DFT results

At the r2SCAN level, Ti6Ta2Nb [Ibam] shows a Fermi-level density of states g(E_F) in the presence of SOC of 0.97 per eV per atom and a cohesive energy E_c including the spin-orbit interaction of 5.39 eV/atom. At the r2SCAN level, monoclinic NiCu₄Ga [C2/m] shows a mean atomic volume of 11.7 A^3/atom. At the r2SCAN level, tetragonal Sr₂Eu₂SnF₁₀ [I4/mmm] shows a Sr-site V_zz of 0.11 ×10²¹ V/m², an EFG asymmetry parameter η at the Sr site of 0.00, a magnitude of the Sr quadrupole coupling constant of 0.800 MHz, a highest ν_NQR(Sr) of 0.133 MHz, a Eu-site V_zz of 0.10 ×10²¹ V/m² and an EFG asymmetry parameter η at the Eu site of 0.00. At the r²SCAN+U level, triclinic SrFe(PO₄)₂ [P1̄] shows a largest on-site spin moment (sphere-integrated) of 3.90 μB. According to r2SCAN, EuPS3 [P21/c] has a stiffness coefficient c44 of 27.5 GPa, a stiffness coefficient c55 of 24.1 GPa, a stiffness coefficient c66 of 19.6 GPa, a stiffness coefficient c15 of -1.8 GPa, a stiffness coefficient c25 of -0.1 GPa and a stiffness coefficient c35 of -0.5 GPa. According to r2SCAN, tetragonal YTi₂Ga₂ [I4/mmm] has a ρλ figure of merit along the worst transport axis of 24.2 ×10⁻¹⁶ Ω m². According to r²SCAN+rVV10, C12H9AgN4O3 [P-1] has an Ag 4d electron count per atom (filled states) of 9.8, an Ag 4d-band center vs. VBM (occupied states) of -2.00 eV, a C 2p electron count per atom (filled states) of 2.7, a C 2p-band center vs. VBM (occupied states) of -5.54 eV, an O 2p electron count per atom (filled states) of 4.5 and an O 2p-band center vs. VBM (occupied states) of -3.92 eV. According to r2SCAN, tetragonal Sc₅ZrIr₄ [P4/mmm] has a plasma energy of 3.36 eV, a square root of the mean-square Fermi velocity of 3.78 ×10⁵ m/s, an electrical resistivity times electron MFP of 19.0 ×10⁻¹⁶ Ω m², a lowest Drude plasma frequency of 2.28 eV, a maximum Drude plasma frequency of 3.78 eV and a product of bulk resistivity and mean free path (ρ_0λ) along the optimal axis of 15.4 ×10⁻¹⁶ Ω m². According to r²SCAN+U, orthorhombic ZnFeSnO₄ [Imma] has a CBM effective mass of 0.29 m₀. At the r2SCAN level, GdFeON [Pca21] shows a magnitude of the N quadrupole coupling constant of 0.460 MHz and a highest ν_NQR(N) of 0.403 MHz. At the r²SCAN+rVV10 shifted to the HSE06 gap level, C12H7NO3 [P-1] shows a calculated offset of the absorption onset above the band gap of 0.09 eV, a direct absorption onset at α = 10 μm⁻¹ of 3.10 eV, an α_dir(589 nm) of 0.00 per μm and a η_max of an ideal 0.5 μm thick solar cell (direct transitions only) of 4.9 %. According to r²SCAN+rVV10, triclinic C₈H₃₄Al₂N₆O₁₆P₄ [P1̄] has an Al-site V_zz of -0.96 ×10²¹ V/m², an EFG asymmetry parameter η at the Al site of 0.43, a magnitude of the Al quadrupole coupling constant of 3.41 MHz and a highest ν_NQR(Al) of 0.988 MHz. At the r²SCAN+rVV10 level, monoclinic Tl₂InPaCl₈ [P2/m] shows an average Bader volume per Tl atom of 32.6 Å3, an average Bader volume per In atom of 32.1 Å3, an average Bader volume per Pa atom of 17.7 Å3 and an average Bader volume per Cl atom of 32.3 Å3. According to r2SCAN, trigonal RbPtIrO₆ [P312] has a ΔE_f of -0.84 eV/atom. According to r2SCAN, rhombohedral Ag₁₂Au₆Al [R3̄] has a calculated band gap including spin-orbit coupling of 0.00 eV. At the r²SCAN+rVV10 shifted to the HSE06 gap level, triclinic C₁₂H₁₆Cl₄N₂O₆Pd [P1̄] shows a direct absorption onset at α = 1 μm⁻¹ of 3.13 eV, a calculated offset of the absorption onset above the band gap of 0.05 eV, a direct absorption onset at α = 10 μm⁻¹ of 3.31 eV, an α_dir(589 nm) of 0.00 per μm and a η_max of an ideal 0.5 μm thick solar cell (direct transitions only) of 2.9 %.